Task: estimate the DFT-r2SCAN result for the (112) facet of GdMgSn (space group I4/mmm).
Answer: γ_surf 0.87 J m-2

Q: What does r²SCAN0 give for Sr7MgPt8F48 (space group R-3)?
A: The formation energy per atom is -2.66 eV/atom.

Task: estimate the DFT-r2SCAN result for V2In2N (space group R-3m) (no spin).
Answer: mean atomic volume 15.7 A^3/atom

Q: What does r²SCAN+rVV10 give for ThTeSe (space group P-62m)?
A: The density is 8.71 g/cm3, the energy relative to the most stable decomposition products is 30 meV/atom and the atomisation energy per atom is 5.64 eV/atom.